DFT results

According to hybrid DFT (HSE06), an interstitial Ni atom (Ni$_\text{i}$) in baddeleyite (ZrO$_2$) (remark: a lower state may be missing; less sure for a partly filled d or f shell; the host's gap may be too narrow; this method missed its lab check) has a (3+/2+) level relative to the valence band maximum of 0.53 eV, a (3+/2+) level's depth below the conduction band minimum of 4.74 eV, a (2+/+) level relative to the valence band maximum of 2.81 eV, a (2+/+) level's depth below the conduction band minimum of 2.46 eV, a (+/0) level relative to the valence band maximum of 4.44 eV and a (+/0) level's depth below the conduction band minimum of 0.83 eV. According to hybrid DFT (HSE06), a Mn substitutional on Zn (Mn$_\text{Zn}$) in ZnInGaO$_4$ (R3m, No. 160) (remark: less sure for a partly filled d or f shell; a charge may not be stable; the host's gap may be too narrow; this method missed its lab check) has a (3+/2+) level relative to the valence band maximum of 0.49 eV, a (3+/2+) level's depth below the conduction band minimum of 2.55 eV, a (2+/+) level relative to the valence band maximum of 0.72 eV and a (2+/+) level's depth below the conduction band minimum of 2.32 eV. According to r²SCAN+rVV10, an adatom of Hf on free-standing monolayer 1T-PtSe2 (remark: depends on the cell's size; the carrier is lower when delocalised; the same atoms are lower as another defect; such values missed their lab check) has a (0/-) level relative to the valence band maximum of 2.23 eV, a (0/-) level's depth below the conduction band minimum of -0.65 eV and a Fermi-level position of the 0/-1 charge-state transition, with the vacuum level as zero of -3.72 eV. At the DD-r²SCAN level, a Be substitutional on Si (Be$_\text{Si}$) in 4H-SiC (in its lowest form at each charge) (remark: not checked against measurements) shows a (-/2-) level relative to the valence band maximum of 1.36 eV, a d(E$_T$ − E$_V$)/dp, -1/-2 level of -3 meV/GPa and a rate of change with pressure of E$_C$ − E$_T$ for the (-1/-2) level of 6 meV/GPa. Experimentally, SiC (phase not stated) has a defect level above the valence band of 0.6 eV (for Be, Hall mobility, acceptor, one of two levels of double acceptor, simplified analysis, Hall measurements). According to rev-vdW-DF2, Cu substitutional at the Sn site of freestanding single-layer 1T-SnS$_2$ (remark: such values missed their lab check) has a (0/-) level relative to the valence band maximum of 1.08 eV, a (0/-) level's depth below the conduction band minimum of 0.40 eV, a Fermi-level position of the 0/-1 charge-state transition, with the vacuum level as zero of -5.87 eV, a (-/2-) level relative to the valence band maximum of 2.19 eV, a (-/2-) level's depth below the conduction band minimum of -0.71 eV and a Fermi-level position of the -1/-2 charge-state transition, with the vacuum level as zero of -4.75 eV. At the hybrid DFT (HSE06) level, a B substitutional on Ga (B$_\text{Ga}$) in wurtzite GaN (P6$_3$mc, No. 186) (net spin 1 μB at charge +1 and 0 μB at charge 0) shows a (+/0) level relative to the valence band maximum of 0.06 eV and a (+/0) level's depth below the conduction band minimum of 3.15 eV. According to rev-vdW-DF2, N on Te's site in free-standing monolayer 2H-WTe2 (remark: such values missed their lab check) has a (+/0) level relative to the valence band maximum of -0.20 eV, a (+/0) level's depth below the conduction band minimum of 1.30 eV, a Fermi-level position of the +1/0 charge-state transition, with the vacuum level as zero of -5.10 eV, a (0/-) level relative to the valence band maximum of 0.50 eV, a (0/-) level's depth below the conduction band minimum of 0.60 eV and a Fermi-level position of the 0/-1 charge-state transition, with the vacuum level as zero of -4.40 eV. According to G₀W₀@r²SCAN + r²SCAN relaxation energies, an interstitial Al atom (Al$_\text{i}$) in zircon-type HfSiO$_4$ (remark: a lower state may be missing; an unsure finite-size correction; the host's gap may be too narrow; the carriers probably lie mostly on the host's atoms; not converged with the cell's size; not checked against measurements) has a (3+/+) level relative to the valence band maximum of 5.22 eV. According to hybrid DFT (HSE06), Mg on Hf's site next to a vacancy of O in HfO2 (Pca21) (in its lowest form at each charge) (remark: not checked against measurements) has a (0/-) level relative to the valence band maximum of 4.50 eV, a d(E$_T$ − E$_V$)/dp, 0/-1 level of 0 meV/GPa and a rate of change with pressure of E$_C$ − E$_T$ for the (0/-1) level of 8 meV/GPa. According to dielectric-dependent range-separated hybrid r²SCAN, substitutional defect Pt_Mo in an unsupported 2H-MoS$_2$ sheet one monolayer thick (remark: such values missed their lab check) has a (0/-) level relative to the valence band maximum of 1.92 eV, a (0/-) level's depth below the conduction band minimum of 0.84 eV, a Fermi-level position of the 0/-1 charge-state transition, with the vacuum level as zero of -4.74 eV, a (-/2-) level relative to the valence band maximum of 2.85 eV, a (-/2-) level's depth below the conduction band minimum of -0.10 eV and a Fermi-level position of the -1/-2 charge-state transition, with the vacuum level as zero of -3.80 eV. According to DFT (r2SCAN), a N–H defect pair (N$_\text{O}$–H$_\text{i}$) in cubic Y$_2$O$_3$ (Ia$\bar{3}$, No. 206) (in its lowest form at each charge) (remark: the pair may not be bound; not checked against measurements) has a (3+/0) level relative to the valence band maximum of 0.42 eV, a d(E$_T$ − E$_V$)/dp, +3/0 level of -13 meV/GPa and a rate of change with pressure of E$_C$ − E$_T$ for the (+3/0) level of 40 meV/GPa. At the hybrid DFT (HSE06) level, an O-site vacancy (V$_\text{O}$) in wurtzite ZnO (P6$_3$mc, No. 186) (in its lowest form at each charge) (remark: not checked against measurements) shows a (2+/0) level relative to the valence band maximum of 1.75 eV, a d(E$_T$ − E$_V$)/dp, +2/0 level of -70 meV/GPa and a rate of change with pressure of E$_C$ − E$_T$ for the (+2/0) level of 86 meV/GPa.